Rb2VBr4 (I4/mmm) by r²SCAN+U+rVV10 => mean net atomic charge of Rb from Bader analysis 0.86 e, mean net atomic charge of V from Bader analysis 1.36 e, mean net atomic charge of Br from Bader analysis -0.77 e
TlKCs2Cl6 (Fm-3m) by r²SCAN+rVV10 => mean net atomic charge of Cs from Bader analysis 0.90 e, mean net atomic charge of K from Bader analysis 0.84 e, mean net atomic charge of Tl from Bader analysis 1.43 e, mean net atomic charge of Cl from Bader analysis -0.68 e
YCa12Sr3 (P4/mmm) by r²SCAN => mean net atomic charge of Sr from Bader analysis 0.85 e, mean net atomic charge of Ca from Bader analysis 0.09 e, mean net atomic charge of Y from Bader analysis -3.57 e
V3O10As (P-4m2) by r²SCAN+rVV10 => mean net atomic charge of V from Bader analysis 2.33 e, mean net atomic charge of As from Bader analysis 2.89 e, mean net atomic charge of O from Bader analysis -0.99 e
Au3Nd3Sb4 (I-43d) by r²SCAN+rVV10 => mean net atomic charge of Nd from Bader analysis 1.65 e, mean net atomic charge of Au from Bader analysis -1.07 e, mean net atomic charge of Sb from Bader analysis -0.44 e
Sn7AuHf10 (P-31m) by r²SCAN => mean net atomic charge of Hf from Bader analysis 1.13 e, mean net atomic charge of Au from Bader analysis -1.55 e, mean net atomic charge of Sn from Bader analysis -1.40 e
AuYEuTe3 (Cmcm) by r²SCAN+rVV10 => mean net atomic charge of Eu from Bader analysis 1.42 e, mean net atomic charge of Y from Bader analysis 1.85 e, mean net atomic charge of Au from Bader analysis -0.48 e, mean net atomic charge of Te from Bader analysis -0.93 e
InMgSrGe2 (I-4m2) by r²SCAN => mean net atomic charge of Sr from Bader analysis 1.40 e, mean net atomic charge of Mg from Bader analysis 1.54 e, mean net atomic charge of In from Bader analysis -0.25 e, mean net atomic charge of Ge from Bader analysis -1.34 e
Pd3S2 (C2/c) by r²SCAN => mean net atomic charge of Pd from Bader analysis 0.26 e, mean net atomic charge of S from Bader analysis -0.39 e
TiCoNiGe (F-43m) by r²SCAN => mean net atomic charge of Ti from Bader analysis 1.36 e, mean net atomic charge of Co from Bader analysis -0.45 e, mean net atomic charge of Ni from Bader analysis -0.53 e, mean net atomic charge of Ge from Bader analysis -0.37 e
Ti6NS2 (C2/m) by r²SCAN => mean net atomic charge of Ti from Bader analysis 0.91 e, mean net atomic charge of N from Bader analysis -1.89 e, mean net atomic charge of S from Bader analysis -1.79 e
AgNbO3 (Cmcm) by r²SCAN => mean net atomic charge of Ag from Bader analysis 0.72 e, mean net atomic charge of Nb from Bader analysis 2.91 e, mean net atomic charge of O from Bader analysis -1.21 e
AgBaSb2 (P4/nmm) by r²SCAN+rVV10 => mean net atomic charge of Ba from Bader analysis 1.28 e, mean net atomic charge of Ag from Bader analysis -0.13 e, mean net atomic charge of Sb from Bader analysis -0.57 e
SrYPd2Ga2 (P-3m1) by r²SCAN => mean net atomic charge of Sr from Bader analysis 1.40 e, mean net atomic charge of Y from Bader analysis 1.71 e, mean net atomic charge of Pd from Bader analysis -1.26 e, mean net atomic charge of Ga from Bader analysis -0.29 e
Cd2CaCs3Br9 (P-3m1) by r²SCAN+rVV10 => mean net atomic charge of Cs from Bader analysis 0.87 e, mean net atomic charge of Ca from Bader analysis 1.54 e, mean net atomic charge of Cd from Bader analysis 1.12 e, mean net atomic charge of Br from Bader analysis -0.71 e
Cu2Sc (I4/mmm) by r²SCAN => mean net atomic charge of Sc from Bader analysis 1.51 e, mean net atomic charge of Cu from Bader analysis -0.76 e